First-principles data

crystal & space group & system & functional & mean electron mass [m_e] \\
\hline
scandium gallium aluminum nitride (Sc$_{3}$Ga$_{2}$AlN$_{6}$) & Cm & at 12 GPa & PBE & 0.71 \\
ordered Hf$_{0.25}$Zr$_{0.75}$O$_{2}$ & Pmm2 & +3% biaxial strain in the (001) plane, other dimensions held & vdW-DF-cx & 0.78 \\